Calculated properties

Formula  Space group  Method  Magnetic moment per atom [μB per atom]
hexagonal indium niobium sulfide (InNbS2)  P-6m2, #187  r²SCAN  0.0
monoclinic thallium vanadium oxide (TlV4O8)  Cm, #8  HSE06  0.4
rhombohedral tungsten sulfide (WS2)  R3m, #160  HSE06+D3  0.0
Ba7SrW16O48(TeO3)8  Cm  r²SCAN  0.0
cubic Cu6CdGeS8  F-43m, #216  HSE06  0.0
Ba16TiSn7O32  C2/m  r2SCANh  0.0
tetragonal CaCu2Sn2 intermetallic  P4/nmm, #129  r²SCAN  0.0
tetragonal KAg9Zn2 intermetallic  I4_1/amd, #141  r²SCAN  0.0